Crystal; Symmetry; System; observed; Functional; Remark; Result
orthorhombic Cu2 Hf1 Mn2 Zn1; Imm2, orthorhombic; -; -; hybrid DFT (HSE06); -; "electronic density of states near the Fermi level (within about 0.4 eV) 0.405 states/eV per atom; Γ-point frequency of the computational cell's topmost phonon branch 346.8 cm^-1"
LiBr; P42/mnm; -; LiBr (Fm-3m): static permittivity = 13.2 (table mostly at 300 K); DFT (r2SCAN); -; static εr 4.5
orthorhombic perovskite yttrium indium oxide; -; +1.6% biaxial strain in the (010) plane; -; DFT (PBEsol); -; "strain energy 4.565 meV atom⁻¹; avg. in-plane stress (+ = tension) 3.481 GPa"
cubic perovskite BaFeO3; -; +2.4% biaxial strain in the (111) plane; -; HISS; -; lowest zone-centre optic mode frequency (negative when imaginary) 87.95 cm^-1
rhombohedral Mg1 O6 W1 Zn2; R3, rhombohedral; -; -; DFT (PBEsol); -; V/N 10.6 Å³ per atom
triclinic Cd2 Mg1 Pb1 S1 Se2 Te1; P1, triclinic; -; -; DFT (r2SCAN); -; static εr 11.3
Mg2PbO4; Fd-3m; -; -; DFT (r2SCAN); doubtful: two programs disagree under PBEsol; directionally averaged hole effective mass (harmonic mean) 0.561 m_e
tetragonal Mo2 Si8 Ti1 W1; P4/mmm, tetragonal; -; -; DFT (PBEsol); -; room-temperature resistivity 21.0 μΩ cm
orthorhombic Bi1 F6 N1 O2; Cmmm, orthorhombic; -; -; rVV10; -; CBM effective mass 0.86 m_e
tetragonal Cu1 Rh2 Ta1; P4/mmm, tetragonal; -; -; PET-OMat-S (machine-learned potential); -; "C44 123.2 GPa; polycrystalline Poisson's ratio ν (Hill average) 0.292; longitudinal wave speed cL in a polycrystal 5.332 km/s; transverse sound velocity vt of the polycrystalline aggregate 2.888 km/s; Debye temperature from elastic wave velocities 394.9 K"
CaPtLi2; P4/mmm; -; -; hybrid DFT (HSE06); without LO-TO splitting; maximum zone-center phonon frequency (no LO-TO splitting) 393 cm^-1
rhombohedral Ag1 Ga1 Zn2; R3m, rhombohedral; -; -; DFT-LDA; -; V/N 15.1 Å³ per atom
monoclinic Ac1 Cs2 La1 S3 Se1; Pm, monoclinic; -; -; DFT (r2SCAN); without LO-TO splitting; maximum zone-center phonon frequency (no LO-TO splitting) 235 cm^-1
CdZn4Se2Te3; R3m; -; -; DFT (r2SCAN); without LO-TO splitting; maximum zone-center phonon frequency (no LO-TO splitting) 224 cm^-1
monoclinic Ag1 Bi1 Mg1; C2/m, monoclinic; -; -; N12; -; V/N 24.0 Å³ per atom
monoclinic As1 Ga1 In3 P3; Cm, monoclinic; +2.4% biaxial strain in the (001) plane, other dimensions held; -; hybrid DFT (HSE06); -; calculated energy gap 0.82 eV